Simulation summary

O vacancy with added H and F near the interface of SiO2 on the polar faces of 4H-SiC, depth 0.9 Å in a-SiO$_{2}$ from interface 1, on Si-face 4H-SiC (0001); HSE06 hybrid DFT (remark: one site in one model; its depth differs with its charge; not checked against measurements); passivation reaction energy (negative if exothermic) exchanging atoms with H2 molecules and F2 molecules (Fermi level at mid-gap of 4H-SiC) -3.77 eV; passivation reaction energy (negative if exothermic) from HF (Fermi level at mid-gap of 4H-SiC) -0.86 eV
O-vacancy defect with H and F added, near the a-SiO$_{2}$/a-InGaZnO$_{4}$ heterointerface, depth in a-InGaZnO$_{4}$ = 3.3 Å, relative to interface 1; HISS (remark: one site in one model; includes a wider rearrangement of the stack; a lower structure may be missing; not checked against measurements); reaction energy of passivation referenced to H$_{2}$ and F$_{2}$ molecules (exothermic < 0), Fermi level at amorphous InGaZnO$_{4}$ mid-gap -4.63 eV; ΔE$_{pass}$ for passivation by HF (exothermic < 0), E$_{F}$ at midgap of a-InGaZnO$_{4}$ -1.59 eV